{"compound": "Nb2Ta5", "space_group": "P6/mmm, hexagonal", "system": "(21-30) slab", "method": "DFT (r2SCAN)", "γ_surf [J/m²]": 2.47}